BEEF-vdW gives ZrTa3 (Fm-3m) (on the lattice of TiTa3) an elastic constant C44 of 68.42 GPa, a Poisson's ratio (Hill average) of 0.376, a longitudinal speed of sound in a polycrystal of 4.419 km/s, a transverse speed of sound in a polycrystal of 1.967 km/s and an elastic Debye temperature of 252.2 K.
SevenNet-0 (machine-learned potential) gives Ni4Au5 (I4/mmm) (remark: doubtful: it relaxed to a cell whose proportions differ from the given one's by over 8%) an elastic constant C44 of 35.55 GPa, a Poisson's ratio (Hill average) of 0.429, a longitudinal speed of sound in a polycrystal of 3.491 km/s, a transverse speed of sound in a polycrystal of 1.230 km/s and an elastic Debye temperature of 168.9 K.
r2SCAN meta-GGA gives Al2 B2 N1 P3 (P3m1) an elastic constant C44 of 66.56 GPa, a Poisson's ratio (Hill average) of 0.221, a Vickers hardness (empirical estimate) of 14.06 GPa, a longitudinal speed of sound in a polycrystal of 9.620 km/s, a transverse speed of sound in a polycrystal of 5.755 km/s and an elastic Debye temperature of 796.8 K.
DFT-LDA gives LiScNiSi (F-43m) an elastic constant C44 of 102.9 GPa, a Poisson's ratio (Hill average) of 0.223, a longitudinal speed of sound in a polycrystal of 7.321 km/s, a transverse speed of sound in a polycrystal of 4.369 km/s and an elastic Debye temperature of 620.5 K.